Computed values

Task: estimate the HSE06-D3//r²SCAN+rVV10 result for SiHCl3 adsorbed on amorphous SiO2 with 4.1 Si-CH3 per nm² (coverage 0.69 per nm², intact) (remark: not checked against measurements; one small patch, and a learned potential made the glass).
Answer: adsorption energy (negative if bound) -0.63 eV

Task: estimate the HSE06 on r²SCAN+rVV10 geometries result for monoclinic (P21/c) ZrO2 with Al on 9.38% of the cation sites and V on 9.38% of the cation sites (stress-free, one quasi-random Zr26Al3V3O64 cell) (remark: not checked against measurements; the polar phase is strongly distorted).
Answer: highest filled level relative to the polar Pca21 phase's (aligned at the anions) 0.07 eV and lowest empty level relative to the polar Pca21 phase's (aligned at the anions) 0.30 eV